Calculated properties

crystal; system; theory; remark; sum of the two in-plane components of the infrared intensity per cell [km/mol]
hydroxylated α-cristobalite SiO2(101) (single silanols, 4.9 OH/nm²); band of the scissor of SiH2 bonded to Cl and O (one mode per cell) at the reacting site after the step O-SiMe3* + SiH2Cl2 → O-SiH2Cl* + SiMe3Cl (earlier: SiMe3(NMe2) binds at O-H and loses NMe2 as HNMe2), 1.6 nm² supercell; PBEsol; "not checked against measurements; the product may have lower forms; rough, from few k-points"; 19